Calculated properties

Calculations on the reaction Cu* + Cl* + CH4(g) → Cu(CH3)* + HCl(g) at a top Cu atom (originally bonded to 3 Cl) on CuCl(110) surface (1.60 nm² cell) with r²SCAN+rVV10 (remark: not checked against measurements; the whole slab distorted, so it may not be the real surface) yield a ligand uptake energy (negative = exothermic) of 1.80 eV. With rev-vdW-DF2//r²SCAN+rVV10, we obtain for the reaction Zr(NH2)3* + F* + NH3(g) → Zr(NH2)4* + HF(g) at a top Zr atom (originally bonded to 6 F; already out on the surface, 6.4 Å from its lattice site) on fluorinated monoclinic ZrO2(-111), with 18.0 F per nm² (in a rebuilt form of the surface, 1.33 nm² cell) (remark: not checked against measurements; a state may be metastable; includes a rearrangement of the surface; the surface has many rebuilt forms, and lower ones may exist; the surface is metastable, as it has a lower form) a ligand uptake energy (negative = exothermic) of 0.95 eV.